DFT results

Gd2Si2O7 in C2/m, monoclinic, +0.75% (100) biaxial strain | HSE06 (remark: without LO-TO splitting) | highest phonon wavenumber at q = 0 (without LO–TO splitting) 1074 1/cm
SnCuGe (tin copper germanide) in F-43m, cubic | PBEsol (remark: without LO-TO splitting) | highest phonon wavenumber at q = 0 (without LO–TO splitting) 152 1/cm
PdSi2 (palladium silicide) in Fm-3m, cubic, at the lattice parameters of NiSi2 | PET-OMat-S (machine-learned potential) (remark: without LO-TO splitting) | highest phonon wavenumber at q = 0 (without LO–TO splitting) 367 1/cm
Ba2AuCu in Fm-3m, on the lattice of Ca2AuCu | r²SCAN (remark: without LO-TO splitting) | highest phonon wavenumber at q = 0 (without LO–TO splitting) 143 1/cm
Cd5HgS4Se2 in P3m1, trigonal | Stillinger-Weber (force field) (remark: without LO-TO splitting) | highest phonon wavenumber at q = 0 (without LO–TO splitting) 372 1/cm
La2SH4 in R-3m, rhombohedral | r²SCAN (remark: without LO-TO splitting) | highest phonon wavenumber at q = 0 (without LO–TO splitting) 1108 1/cm
Al4PAs3 in Pmm2, orthorhombic | PET-MAD-S 1.6 (machine-learned potential) (remark: without LO-TO splitting) | highest phonon wavenumber at q = 0 (without LO–TO splitting) 412 1/cm
YPdZn4 in R3m | HSE06 (remark: without LO-TO splitting) | highest phonon wavenumber at q = 0 (without LO–TO splitting) 260 1/cm
MgCdZn2O4 in P3m1 | r²SCAN (remark: without LO-TO splitting) | highest phonon wavenumber at q = 0 (without LO–TO splitting) 604 1/cm
Ni-In-Sn compound Ni3InSn2 in P6/mmm, hexagonal | HSE06 (remark: without LO-TO splitting) | highest phonon wavenumber at q = 0 (without LO–TO splitting) 257 1/cm
Be2Br3I in Cm, monoclinic, at the lattice parameters of Be2Cl3I | HSE06+D3 (remark: without LO-TO splitting) | highest phonon wavenumber at q = 0 (without LO–TO splitting) 605 1/cm
Li2TiSe3 (lithium titanium selenide) in Imm2, orthorhombic | PBEsol (remark: without LO-TO splitting) | highest phonon wavenumber at q = 0 (without LO–TO splitting) 372 1/cm